{"formula": "GaAl2B2As5", "sg": "Imm2", "case": "-3% uniaxial strain along [100], other dimensions held", "xc": "DFT-PBEsol", "remark": "doubtful: the gap is so narrow that the bands may be crossed or inverted", "theoretical energy band gap [eV]": 0.1}
{"formula": "MoVS2Se2", "sg": "P-6m2", "case": "+0.75% biaxial strain in the (0001) plane", "xc": "DFT (LDA)", "average DOS within approximately ±0.2 eV of the Fermi level [states/eV per atom]": 0.460, "spin polarization ratio near the Fermi energy [%]": -36.98, "maximum atom-resolved spin moment [μ_B]": 0.568}
{"formula": "ScInAlN3", "sg": "P3m1", "case": "+1.5% uniaxial strain along [11-20]", "xc": "DFT-PBEsol", "mean atomic volume [Å3/atom]": 11}
{"formula": "HfPtSi", "sg": "F-43m", "xc": "DFT-r2SCAN", "bulk elastic modulus [GPa]": 177}
{"formula": "PtWSe4", "sg": "P2/m", "xc": "vdW-DF-cx", "E_form [eV/atom]": -0.2}
{"formula": "BaIn2Al2", "sg": "Imm2", "xc": "DFT-PBE", "average DOS within approximately ±0.2 eV of the Fermi level [states/eV per atom]": 0.267}
{"formula": "V6PtPd", "sg": "Pm-3", "case": "-1.5% biaxial strain in the (001) plane", "xc": "DFT-PBEsol", "average DOS within approximately ±0.2 eV of the Fermi level [states/eV per atom]": 1.358, "strain energy E_s [meV per atom]": 8.841, "avg. in-plane stress (+ = tension) [GPa]": -7.193}
{"formula": "Ti2VC3", "sg": "Immm", "case": "-1% biaxial strain in the (100) plane", "xc": "GFN1-xTB (tight binding)", "strain energy E_s [meV per atom]": 2.798, "avg. in-plane stress (+ = tension) [GPa]": -4.726}
{"formula": "Mn2SSe", "sg": "P3m1", "case": "+1.6% biaxial strain in the (10-10) plane, other dimensions held", "xc": "DFT-PBEsol", "remark": "not the ground state", "mean Fermi speed [10⁵ m/s]": 1.632, "maximum atom-resolved spin moment [μ_B]": 4.255, "strain energy E_s [meV per atom]": 2.622, "avg. in-plane stress (+ = tension) [GPa]": 1.660}
{"formula": "CrZrCN", "sg": "R3m", "case": "-1.5% biaxial strain in the (0001) plane, other dimensions held", "xc": "DFT-PBEsol", "remark": "not the ground state", "average DOS within approximately ±0.2 eV of the Fermi level [states/eV per atom]": 0.630, "mean Fermi speed [10⁵ m/s]": 2.818, "spin polarization ratio near the Fermi energy [%]": 51.50, "maximum atom-resolved spin moment [μ_B]": 2.006, "strain energy E_s [meV per atom]": 9.148, "avg. in-plane stress (+ = tension) [GPa]": -9.179}
{"formula": "CsSb2", "sg": "Fd-3m", "xc": "DFT-r2SCAN", "remark": "doubtful", "average DOS within approximately ±0.2 eV of the Fermi level [states/eV per atom]": 0.893}
{"formula": "ordered InTe0.5Se0.5", "sg": "R3m", "xc": "r2SCAN+D3(BJ)", "elastic stiffness c13 [GPa]": 10.65, "elastic stiffness c33 [GPa]": 28.56, "elastic stiffness c44 [GPa]": 9.17, "Poisson's ratio ν_H in the Hill approximation": 0.255}